The O atom (of those within 4 Å) whose 1s level changes most at an O vacancy holding one H (charge -1; with two electrons trapped on metals) in amorphous phase of InGaZnO₄ (3 K/ps quench) was studied in r2SCAN meta-GGA (remark: such values missed their lab check; a learned potential made the glass; some sites may ionize in a larger cell; some sites include a lasting rearrangement of the glass; most sites are probably less stable than at charge +1), where its mean absolute nuclear quadrupole coupling constant C_Q of oxygen-17 across the 4 sites bonded to 1 indium and 2 gallium neighbours equals 3.82 MHz and its average of abs(C_Q) for oxygen-17 over the 6 sites where it is bound to 1 In, 1 Ga and 1 Zn equals 4.52 MHz.
A C atom (in C2H5O; bonded to 2 H, O and C) of reacted Si(OEt)4 (split into C6H15FO3Si (with F from the slab, with no bond to the surface) and C2H5O (on Si)) on F-terminated Si(100)-(2×1) (one F per dimer atom) (coverage 0.85 per nm²) was studied in r2SCAN on r2SCAN+rVV10 geometries (remark: other products may be lower), where its Bader effective charge of carbon in the ground state equals 0.48 e, its final-state Bader charge of C, including the core-hole charge equals -0.59 e and its increase in the adsorbate's Bader electron population with the core hole (an overestimate of the charge transfer) equals 0.16.
Within rev-vdW-DF2, 6-atom Cu cluster on the clean buckled-dimer Ge(100)-p(2×2) surface (lowest form found, unreacted with the surface) (remark: the same calculation in r2SCAN+rVV10 missed its lab check; an atom lies within the surface; rests on an intact structure that is metastable against reacting with the surface) is found to have a formation energy per atom with respect to bulk metal of 0.59 eV and a binding energy per atom relative to free atoms (positive = bound) of 3.01 eV.
the bond scission of adsorbed CH₃CH₂C that gives CH₃CHC* and H* on rhodium (100) was studied in harmonic transition-state theory on r2SCAN+rVV10//rev-vdW-DF2 (remark: the same calculation in rev-vdW-DF2 missed its lab check on barriers), where its log10 of the forward rate constant in s⁻¹ at 200 °C equals 8.0, its log10 of the forward rate constant in s⁻¹ at 300 °C equals 8.9, its log10 of the forward rate constant in s⁻¹ at 400 °C equals 9.5 and its log10 of the reverse rate coefficient in s⁻¹ per surface site at 300 °C, for unit coverages of the reacting species equals 7.4.
Within r2SCAN ΔSCF, an O atom (neighbours Ga at 1.83 Å (which has 4 O), Ga at 1.84 Å (4 O), Zn at 1.97 Å (3 O); 3.55 Å from the defect) at an O vacancy with one H 2.8 Å away (charge -1; as H on metal; the missing O was bonded to 2 Ga and 1 Zn; the metals nearest to the vacant site are Ga at 1.5 Å, Zn at 1.9 Å, Ga at 2.1 Å, Zn at 3.3 Å and Ga at 3.4 Å) in amorphous ternary oxide containing gallium and zinc in a mole ratio of 1 to 1 (remark: not checked against measurements; a learned potential made the glass; metals trap two of the electrons; without the cell's charged background, about 0.2 eV higher per unit of positive charge) is found to have an O 1s chemical shift in binding energy, referenced to the average of all O sites in the defect-free film of 0.00 eV.
Within RPBE//r2SCAN+rVV10, the reaction AsH3(g) → AsH2* + H* (dissociative adsorption; AsH2 goes to the Ga atom and H to the As atom) at two bonded surface atoms (bare Ga and bare As) on clean GaAs (111)A substrate with the (2×2) surface structure (1.66 nm² cell) (remark: not checked against measurements) is found to have an E_ads before reaction (negative = bound) of 0.04 eV and a reaction energy relative to the separated reactants of 0.03 eV.
Within HSE06 hybrid DFT, interstitial O near the a-Al₂O₃/a-In₃GaZn₂O₈ interface (3.4 Å into the amorphous In3GaZn2O8 from interface 2, bonded to 1 In + 1 O + 1 Zn at charge 0, bonded to 1 In + 2 Zn at charge -2) (remark: one site in one model; the glass itself may hold the carrier; the defect moves or rebonds away from this site; not converged with the cell's size; its depth differs with its charge; this method missed its lab check) is found to have a Fermi level above the amorphous In₃GaZn₂O₈ VBM at which charge states 0 and -2 have equal formation energy of 1.39 eV, an EC − Et (0/-2, a-In₃GaZn₂O₈) of 0.88 eV, a Fermi level above the amorphous Al₂O₃ VBM at which charge states 0 and -2 have equal formation energy of 1.87 eV and an EC − Et (0/-2, a-Al₂O₃) of 3.56 eV.
B_Mg–Sc_Mg in MgO (magnesium oxide) (charge +2, atom: Sc with 6 O at 2.05 to 2.17 Å, part of the defect) was studied in r2SCAN meta-GGA, where its ground-state partial charge on scandium from Bader analysis equals 2.02 e.
Within binary-encounter-Bethe (BEB) theory on G0W0 levels//ωB97X-D3(BJ), gaseous Mg(NMe2) (name: (dimethylamido)magnesium) (remark: not checked against measurements) is found to have an energy of the electron-impact ionisation cross-section maximum of 62 eV.
The band of the O-H stretch of hydrogen-bonded OH bonded to Si (2 modes per cell) at the reacting site before the step B-O-H* + HfCl4 → B-O-HfCl3* + HCl (earlier: BCl3 binds at O-H and loses Cl as HCl, then H2O replaces the grafted group's Cl with OH, releasing HCl (twice)) on α-cristobalite SiO2(101) with 4.9 single silanols per nm² (1.6 nm² cell) was studied in rev-vdW-DF2, where its average length of the stretching bonds equals 0.983 Å.
Reacted SiCl4 (split into Cl3Si (on Cu) and Cl (on Cu)) on adsorbate-free Cu(100) (coverage 0.99 per nm²) was studied in r2SCAN on r2SCAN+rVV10 geometries (remark: other products may be lower), where its surface work function in the presence of the adsorbate equals 4.92 eV.
Within r2SCAN with HSE06 band edges + a polaron self-interaction correction, B_Al in AlN (aluminum nitride) (remark: the host's gap may be too narrow) is found to have an E(+/0) - E_VBM of 0.86 eV and an E_CBM - E(+/0) of 4.74 eV.
Within r2SCAN meta-GGA, V_OH defect (one H inside an O vacancy) in a-In-Si-Zn-O with In:Si:Zn = 3:1:2 (charge 0, with H bonded to In at 1.87 Å, In at 2.09 Å, In at 2.32 Å, and 2.60 Å from the nearest O) (remark: a learned potential made the glass) is found to have a q_Bader(H) of -0.48 e.
Re_Cd in zinc-blende cadmium sulfide was studied in HSE06 hybrid DFT, where its maximum stable charge state, q_max equals 3 e and its lowest value of q among the stable charge states equals 0.00 e.
C6H6 adsorbed on Ru/Si-terminated CsCl-type RuSi(110) precovered with 14.4 Si per nm² (0.97 nm² cell) was studied in rev-vdW-DF2, where its net charge of the adsorbed species by Bader analysis equals 0.00 e, its ΔWF on adsorption equals -0.24 eV and its harmonic ν_max of the adsorbate equals 3092 cm-1.
Vacancy-assisted Be migration in Mo₃Al (Pm3̄n) (starting from Be on Mo's site and a vacancy of Mo, whose lowest pair has Be moved to Al's site) was studied in PBEsol on r2SCAN geometries (remark: not checked against measurements; an upper bound; activation energies built on it missed their lab check), where its migration barrier in all three dimensions equals 2.84 eV and its maximum saddle-point energy of the dopant-moving jumps, with the lowest dopant–vacancy pair as zero equals 2.16 eV.
a Ga vacancy plus added H near the amorphous HfO₂/amorphous InGaZnO₄ interface (1.0 Å into the amorphous InGaZnO4 from interface 1) was studied in HSE06 hybrid DFT (remark: one site in one model; a metastable level; the glass itself may hold the carrier; includes a wider rearrangement of the stack; an unsure charge correction; its depth differs with its charge; this method missed its lab check), where its Fermi level above the amorphous InGaZnO₄ VBM at which charge states +2 and +1 have equal formation energy equals 0.78 eV.
Within r2SCAN ΔSCF on r2SCAN+rVV10 geometries, an N atom (bonded to 2 C and Hf; one of 2 alike) of intact adsorbed Hf(NMe2)4 on hydroxylated wurtzite ZnO(0001) surface with 5.6 OH per nm² in bridge sites (coverage 0.92 per nm²) (remark: not checked against measurements; the slab has an unscreened polarization field; a bond of the surface opens) is found to have a N 1s binding energy shift relative to N bonded to 2 C and one Hf in gas-phase TDMAH of -2.65 eV, a ΔBE_initial(N 1s) relative to N bound to 2 C and Hf in gas-phase TDMAHf of -1.68 eV and a part of the N 1s core-level shift arising from screening of the core hole, referenced to N bonded to 2 C and Hf in tetrakis(dimethylamino)hafnium vapor of -0.97 eV.
ZrCl₄ at the β-Si₃N₄(0001) surface with Cl and NH densities of 6.0 and 6.0 per nm² (coverage 0.67 per nm², intact) was studied in rev-vdW-DF2//r2SCAN+rVV10 (remark: not checked against measurements), where its adsorption energy, negative when adsorption is favourable equals -0.30 eV.
an interstitial O atom close to the interface of amorphous HfO₂ with single-layer WSe₂ (0.2 Å into the monolayer WSe2 from interface 1, bonded to 1 Hf + 1 Se at charge 0, bonded to 3 Hf at charge -2) was studied in r2SCAN+rVV10 (remark: one site in one model; one charge is only metastable; the defect moves or rebonds away from this site; not converged with the cell's size; its depth differs with its charge; the same calculation in HSE06 missed its lab check), where its E(0/-2) − Ev, 1L-WSe₂ equals -0.43 eV and its E(-1/-2) − Ev, 1L-WSe₂ equals -1.69 eV.
Within LC-ωPBE-D3(BJ)/SMD//B3LYP-D4, H₃PO₄-mediated Si–O bond cleavage of Si(OH)₃-OH in water (6 further explicit waters, etchant at 1 mol/L, associative path) (remark: this method missed its lab check) is found to have a Gibbs free energy barrier at 25 °C (largest rise from the reactants or any preceding minimum) of 65.6 kJ/mol and a log10 of the pseudo-first-order Eyring rate constant per bond in s⁻¹ at 25 °C and 1 mol/L etchant of 1.3.
Within ωB97M-V/C-PCM//B3LYP-D4, the aqueous reaction of HCl with MoO₂(OH)-NHMoO₂OH (a model cluster for the oxidised surface of molybdenum nitride) that breaks the Mo–N bond (3 further explicit waters, etchant at 1 mol/L, its parts already together, a path on which the metal first binds the new group) (remark: this method missed its lab check; includes the metal's uptake of water; the metal may hold too few waters; forms with a further bridge, which can be much lower, were left out) is found to have a Gibbs free energy of association of the separated reactants into the reactant complex at 25 °C of -54.3 kJ/mol, a ΔG‡(TS1) vs. separated reactants (Mo–Cl formation, 25 °C) of -25.4 kJ/mol, a Gibbs energy with respect to the infinitely separated reactants of the intermediate with the bond intact and a new group other than water coordinated to the metal at 25 °C of -46.1 kJ/mol, a ΔG(separated reactants → TS2) for Mo–N bond cleavage with transfer of hydrogen at 25 °C of -19.6 kJ/mol and a relative free energy of the product complex (PC) at 25 °C, with the sum of the isolated reactants set to zero of -112.9 kJ/mol.
an extra Al atom in amorphous Hf2Si2O5N2 (charge +3, Fermi level at mid-gap, mean over cells' lowest sites) was studied in HSE06 on r2SCAN geometries (remark: not checked against measurements; a learned potential made the glass), where its solution energy relative to a free Al atom equals -5.67 eV.
Within HSE06 (relaxed in HSE06), interstitial hydrogen in amorphous indium silicon oxide (In:Si = 14:1) (Fermi level at the conduction band minimum, against ½H2) (remark: a learned potential made the glass; not checked against measurements) is found to have a σ of the defect formation energy E^f over all sampled sites for q = +1 of 0.16 eV and a site-to-site standard deviation of the defect formation energy (q = -1, hydride only for q = -1) of 0.30 eV.
Al_Ga–Zn_Ga in GaN (gallium nitride) (charge 0, spin 1/2, about C1 symmetry, nucleus: N with 3 Ga at 1.91 to 1.95 Å and 1 Zn at 1.98 Å, 3.34 Å from the atom with the most spin) was studied in PBEsol on HSE06 geometries (remark: the sign means little, as η is near 1), where its ¹⁴N NQCC equals -0.72 MHz.
An O atom (bonded to 1 In, 1 Ga and 1 Zn; 3.22 Å from the defect) at an O vacancy holding one H (charge +1; as H on metal; the missing O was bonded to 1 In and 3 Zn; nearest metals Zn at 1.8 Å, Zn at 1.8 Å, Zn at 2.0 Å, In at 2.4 Å and Ga at 3.6 Å) in amorphous In-Ga-Zn-O (In:Ga:Zn = 1:1:4) was studied in r2SCAN meta-GGA (remark: not checked against measurements; a learned potential made the glass; without the cell's charged background, about 0.2 eV higher per unit of positive charge; with the core hole its sign may differ), where its O 1s binding energy shift in the initial-state approximation, relative to the O mean in the pristine film equals -0.34 eV and its change in the atom's initial-state O 1s binding energy on introducing the defect equals 0.26 eV.
The reaction C(CH3)3* → H* + CH2C(CH3)2(g) (β-hydride elimination; the group's β H atom goes to the Al atom that bore the alkyl) at two bonded surface atoms (Al-C(CH3)3 and bare As) on otherwise clean AlAs(110) (1.36 nm² cell) was studied in rev-vdW-DF2//r2SCAN+rVV10 (remark: not checked against measurements), where its ΔE_rxn (separated products) equals 1.05 eV, its ΔEr to the adsorbed product state, prior to desorption equals 0.75 eV and its energy of desorption of the gaseous product equals 0.30 eV.
an N vacancy with added O near the interface of Si3N4 on the polar faces of GaN (1.5 Å into the amorphous Si3N4 from interface 1, the Ga face, (0001), of GaN against Si3N4) was studied in TASK (remark: one site in one model; the defect moves or rebonds away from this site; the same calculation in HSE06 missed its lab check), where its Fermi level position above the GaN VBM where the stable charge state changes between +1 and -1 equals 2.20 eV.
a free-standing (10-10) film of 6 cation layers cut from wurtzite (P63mc) AlN (3×2 cell, bare, doped with 1 Lu for Al per 92 Å² cell, dopants in the second cation layer) was studied in r2SCAN on r2SCAN+rVV10 geometries (remark: not checked against measurements), where its solution energy (taking up rock-salt LuN and giving off wurtzite AlN) equals 1.418 eV per Lu and its change in vacuum-level offset upon doping (face nearer the dopants minus far face) equals -0.20 eV.
Within PBEsol on r2SCAN+rVV10 geometries, the short-circuited Ir/o-Hf₀.₅Zr₀.₅O₂/Ir heterostructure (polar Pca2_1 phase, all layers (111)-oriented) (6 cation planes thick, ordered alloy, fcc Ir strained to fit the film, abrupt single-domain model, polarization counted from cubic fluorite, with 1 O added for each outermost cation at its top interface, polarized toward the top interface) (remark: not checked against measurements) is found to have a Δ(E_CBM − EF) at the top interface relative to the stoichiometric termination of 0.75 eV.
Within ωB97M-V/SMD//B3LYP-D4 with 12 explicit outer waters and a learned potential's vibrations, the aqueous conversion of [Mn(C6H6O7)(H2O)3] (octahedral, sextet, ligand bound by 1 alcohol OH and 2 carboxyl O, protonated at carboxyl O and coordinated alcohol O) to [Mn(C6H6O7)(H2O)5] (octahedral, sextet, ligand bound by 1 carboxyl O, protonated at alcohol O and carboxyl O) (balanced by liquid water; ligand, in any protonation state: citrate) (remark: not checked against measurements; unsure by about 10 kJ/mol) is found to have a ΔG° at 25 °C of 15.0 kJ/mol.
Within ωB97M-V/SMD//B3LYP-D4, the cleavage of the Si-N bond in Si(NHSiH₃)₂(OH)-NHSiH₃ (Si3N4 cluster model) by aqueous HF in the presence of H₃PO₄ (3 further explicit waters, etchant at 1 mol/L, its parts already together, associative path) (remark: this method missed its lab check) is found to have a Gibbs energy ΔG of the 2nd intermediate (addition complex) relative to the infinitely separated reactants at 25 °C of 5.6 kJ/mol.